compound & symmetry & case & functional & remark & result \\
\hline
intermetallic Ta$_{3}$MoIr$_{8}$Co$_{4}$ & Cm, No. 8 & - & BLYP & - & near-Fermi-level density of states (DOS, window half-width ≈ 0.4 eV) 0.659 states/eV per atom \\
B20 CoSi & P2$_{1}$3, No. 198 & Cd-for-Si substitution (Cd$_\text{Si}$), 1/16 substitution & AM05 & doubtful & total spin moment m$_{s}$ of the cell 0.014 Bohr magnetons \\
CaNi2Ga2 & I4/mmm & - & HSE06 hybrid DFT & - & calculated energy gap 0.00 eV \\
tantalum niobium vanadium nitride Ta$_{2}$NbV$_{2}$N$_{5}$ & P3m1, No. 156 & W-for-vanadium substitution (W$_\text{V}$) (site 1 of 2), 1/8 substitution & HSE06 hybrid DFT & doubtful: it includes the strain energy of another functional's geometry & substitution energy 1.58 eV \\
intermetallic Ba$_{4}$Zn$_{2}$In & R-3m, No. 166 & (11-20) surface, film thickness 8.6 Å & HSE06 hybrid DFT & - & calculated energy gap 0.00 eV \\
USn3 & Pm-3m & (111) surface, 5.2 Å film & HSE06 hybrid DFT & not the ground state; doubtful: it includes the strain energy of another functional's geometry & γ$_{surf}$ 0.52 J m-2 \\
barium strontium aluminum oxide Ba$_{2}$SrAlO & P4/mmm, No. 123 & - & HSE06 hybrid DFT & doubtful: the cell and its end members may not have kept one structure & energy of mixing ΔE$_{mix}$ (reference states: Ba$_{3}$AlO and Sr$_{3}$AlO, both in space group Pm-3m) 2.900 meV per atom \\
sodalite-type Sr$_{4}$Al$_{6}$O$_{12}$S & - & - & evGW0@r2SCAN & - & calculated largest energy gap near the Fermi level 5.843 eV; calculated energy gap between occupied and unoccupied states 5.843 eV \\
Sc5BiSe4 & Immm & - & SevenNet-0 (machine-learned potential) & - & K$_{0}$ 75 GPa \\
Ni3In & P63/mmc & Au substituting for Ni, 1 in 18 & r2SCAN meta-GGA & - & cell parameter a 5.336 Å; lattice constant c 4.224 Å; mean distance between the dopant and its 12 nearest neighbours 2.686 Å; per-atom volume change ΔV/V$_{0}$ 2.511 % \\
AlAsO$_{4}$ & P2$_{1}$, No. 4 & - & SevenNet-l3i5 (machine-learned potential) & - & softest optical mode frequency at q = 0 (negative if unstable) -46.05 cm⁻¹ \\
gallium aluminum telluride GaAl$_{2}$Te$_{3}$ & C2/m, No. 12 & nanosheet, number of layers: 2 & r2SCAN+D3(BJ) & - & EA 3.26 eV \\
GaAl$_{3}$PAs$_{3}$ & P3m1, No. 156 & neutral antisite P on the Ga sublattice (P$_\text{Ga}$), 32 atoms/cell & HISS & - & calculated largest energy gap near the Fermi level 0.438 eV; calculated energy gap between occupied and unoccupied states 0.331 eV \\
Ti5Ga3 & I4/mcm & (101) surface, 11.1 Å film & DFT (PBEsol) & - & magnetization M 0.18 μB per atom \\
intermetallic Fe$_{5}$Ga & Cmmm, No. 65 & - & MACE-MPA-0 (machine-learned potential) & without LO-TO splitting & top zone-centre optical mode 280 cm⁻¹ \\
cadmium arsenide CdAs$_{2}$ & I4$_{1}$22, No. 98 & Cu-for-As substitution (Cu$_\text{As}$), 1/16 substitution & HSE06 hybrid DFT & doubtful: it includes the strain energy of another functional's geometry & substitution energy 1.67 eV \\